First-principles data

| Crystal | Space group | System | Functional | Remark | Base-10 logarithm of the number of vacancies per host atom needed to bind half of the fluorine atoms at 100 °C | Base-10 logarithm of the number of vacancies per host atom needed to bind half of the fluorine atoms at 400 °C | Base-10 logarithm of the number of vacancies per host atom needed to bind half of the fluorine atoms at 800 °C |
|---|---|---|---|---|---|---|---|
| Ni2Al3 | No. 164 | F at a vacancy trap on the Al sublattice, the lowest of the inequivalent Al sites | DFT-r2SCAN | not checked against measurements; includes the vacancy's move to another kind of site | -11.0 | -6.4 | -4.3 |
| Ti2CN | No. 141 | F at a vacancy trap on the N sublattice | DFT-r2SCAN | not checked against measurements; the lowest interstitial has a host atom off its site, which may take a high barrier to reach; in the undisturbed crystal it would dissolve less, bind to vacancies much more strongly and perhaps move faster | -69.2 | -38.3 | -24.0 |